r²SCAN run on orthorhombic Be2SnGeP4 (P222_1) finished: mass per unit volume = 3.70 g/cm3, energy above the convex hull of competing phases = 18 meV atom⁻¹, E_coh per atom = 3.84 eV/atom
derived from AMSET without the carriers' screening of phonons (r2SCAN's bands fitted to HSE06's, with spin-orbit coupling), and from the phonons' Boltzmann equation (r2SCAN) run on cubic Zn3Sb2Se6 (I-43m), temperature: 300 finished: figure of merit zT at 900 K and optimal electron doping, with κ_l scaled from its 300 K value = 0.42
r²SCAN run on pyrite-type manganese diselenide finished: net spin moment = 0.00 μB per atom; vs experiment: MnSe2 (P-3m1): saturation moment per atom 1.3 μB (monolayer, film, approximate, MBE-grown on GaSe-seeded GaAs)
r2SCAN+rVV10 run on tetragonal Cd5OS4 (I-4m2) finished: K_0 = 69 GPa
r²SCAN run on monoclinic RbMn4O8 (P2/m) finished: K_0 = 145 GPa
r²SCAN run on monoclinic Li2GaGeO3N (P2_1) finished: m_e* = 0.41 mₑ
r²SCAN run on tetragonal LiCaCuSiS4 (I-4) finished: volume = 19.3 Å³ per atom
Boltzmann equation in PET-MAD, on a structure that the potential relaxed and DFT didn't run on trigonal LiAl2GeAs (P3m1), temperature: 300 finished: relative coherence contribution to the lattice thermal conductivity at room temperature (BTE, machine-learned potential) = 5.58 %, MLIP-BTE ratio of four-phonon to total scattering for heat-conducting modes at room temperature = 16.8 %, Λ_50 at room temperature (phonon BTE, MLIP) = 11.3 nm, κ_ph(300 K) along a from Boltzmann transport with a machine-learned force field = 3.37 W m-1 K-1, lattice thermal conductivity along the b axis at room temperature from the Boltzmann transport equation with a machine-learning potential = 3.37 W m-1 K-1, c-axis lattice thermal conductivity at room temperature from the Boltzmann transport equation with a machine-learned potential = 0.95 W m-1 K-1